When v(O) in polar orthorhombic HfO₂ (Pca2₁) (on the O site with 4 Hf neighbours at a mean 2.18 Å, net spin 0 μB at charge +2 and 1 μB at charge +1, in a metastable form at charge +1) is calculated with HISS (remark: such values missed their lab check), the vertical emission energy if radiative (electron capture at charge +2) is 0.97 eV, the vertical photoionization energy (electron release from charge +1) is 4.06 eV, the vertical emission energy if radiative (hole capture at charge +1) is 2.90 eV and the vertical photoionization energy (hole release from charge +2) is 6.00 eV.